Computed values

InCu4Sn (space group F-43m), keeping the AgCu4Sn lattice; PBEsol; computed band gap 0.00 eV
FeS (ferrous sulfide) (space group P4/nmm), under uniaxial strain of -1% in the [100] direction; PBEsol+DMFT; computed band gap 0.00 eV [experiment: FeS (P-62c): band gap = 0.1 eV (p-type)]
PdNi2Tl (space group P4/mmm); BLYP; volume 15.9 Å³ per atom
In2AlGaTe4 (space group P1); PBE0; computed band gap 1.17 eV
Cd3Hg3S2Se4 (space group P3m1); PET-OMat-S (machine-learned potential); elastic constant C44 13.28 GPa; Poisson's ratio (Hill average) 0.350; longitudinal speed of sound in a polycrystal 3.228 km/s; transverse speed of sound in a polycrystal 1.549 km/s; elastic Debye temperature 168.6 K
Y2In2S (space group R-3m), -1% biaxial strain in the (0001) plane; OFR2; density of states within about 0.2 eV of the Fermi level 0.604 states/eV per atom
Rb2Be2BrCl5 (space group Cm); r²SCAN; hole mass (harmonic mean over directions) 2.008 m_e; highest zone-centre vibration of the computed cell 631.8 cm⁻¹; energy of mixing from RbBeCl3 and RbBeBr3 in the Cmc21 structure 5.506 meV/atom
Hf2Ti2CN3 (space group Pmmm); PBEsol+DMFT; largest lasting moment of a d shell in the paramagnet 0.085 μB; largest instantaneous moment of a d shell 1.463 μB; mass enhancement of the quasiparticles 1.131